Calculations on Fm-3m Pd(100) on Ia-3 Lu2O3(110), fit 2 with r²SCAN+rVV10 with HSE06 band edges (remark: this method failed a lab check: a barrier's change between two metals on one substrate) yield a ΦBn of 2.95 eV and a ΦBp of 2.77 eV.

Calculations on Pna2_1 CdP2(110) on a Pnna BiTaO4(010) substrate, lattice match 2 with r²SCAN+rVV10 yield a work of separation per unit area of 0.847 J/m², a minimum interfacial distance of 2.21 Å and an interfacial dipole of 0.912 eV.

With r²SCAN+rVV10, we obtain for Pm-3m KZnF3(100) on R-3m Sr3V2O8(0001) a work of separation per unit area of 1.00 J/m², a minimum interfacial distance of 1.98 Å and an interfacial dipole of 2.07 eV.

Calculations on an Al0.6875Ga0.3125N/In0.125Al0.875N heterostructure grown on AlN(0001) with HSE06 + spin-orbit coupling (remark: this method failed a lab check: barrier for holes) yield an Ev(Al0.6875Ga0.3125N) - Ev(In0.125Al0.875N) of -0.0453 eV.

With r²SCAN+rVV10, we obtain for Aea2 Si2CN4(100) on a P3_221 SiO2(10-11) substrate, lattice match 2 a minimum interfacial distance of 1.61 Å.

With r²SCAN+rVV10, we obtain for Pbcn MgTe2O5(010) on a Fd-3m Ge(111) substrate a work of separation per unit area of 0.812 J/m², a minimum interfacial distance of 1.94 Å and an interfacial dipole of -0.384 eV.

Calculations on Pm-3m LaPd3(110) on Fd-3m C(110) with r²SCAN+rVV10 yield a minimum interfacial distance of 2.09 Å.

With r²SCAN+rVV10, we obtain for F-43m InAs(110) on C2/m As2Te3(201) a work of separation per unit area of 0.293 J/m², a minimum interfacial distance of 3.03 Å and an interfacial dipole of 0.340 eV.

With r²SCAN+rVV10, we obtain for Ir(111) on an Al2SiO5(101) (andalusite structure) substrate a metal–substrate distance of 1.92 Å.

With HSE06 with r²SCAN's spin-orbit shift, we obtain for MoTeS on MoSTe (remark: unreliable, as it has next to no gap) a calculated bandgap of MoSTe of 1.49 eV and a calculated bandgap of MoTeS of 1.49 eV.

With HSE06 + spin-orbit coupling, we obtain for a Mg0.125Zn0.875O/Cd0.0625Zn0.9375O heterostructure grown on GaN(0001) an Ec(Cd0.0625Zn0.9375O) - Ec(Mg0.125Zn0.875O) of -0.334 eV, a calculated bandgap of Mg0.125Zn0.875O of 2.73 eV and a calculated bandgap of Cd0.0625Zn0.9375O of 2.26 eV.

Calculations on Ag/AlGaAs2(001) with r²SCAN with HSE06 band edges (remark: this method failed a lab check: a barrier's change between two contacts on one III–V crystal; this method failed a lab check: a barrier's change between two nitrides or other such compounds on Si or Ge) yield a ΦBn of 1.14 eV and a ΦBp of 0.599 eV.